Simulation summary

formula; space group; measured; theory; incompressibility [GPa]
cubic ZnKF₃; -; bulk modulus 79.97 GPa (perovskite, 295 K, adiabatic, ultrasonic pulse); PET-OMat-S (machine-learned potential); 71
B2 AlRh; Pm-3m, cubic; -; r2SCAN; 217
ordered W₀.₇₅Mo₀.₂₅O₂; P-6m2, hexagonal; -; rVV10; 110
ordered Al₀.₅Ga₀.₅PSe₄; C2, monoclinic; -; PBEsol; 22
rock-salt InN; Fm-3m, cubic; bulk modulus 163 GPa (rock-salt, high-pressure phase, zero-pressure value, energy-dispersive XRD); PBEsol; 179
Nb₄BPS₂; P-3m1, trigonal; -; SevenNet-l3i5 (machine-learned potential); 145
ordered Mg₀.₂₅Hg₀.₇₅O; Pm, monoclinic; -; SevenNet-l3i5 (machine-learned potential); 90
K3SbTe4; I-43m; -; PBEsol; 13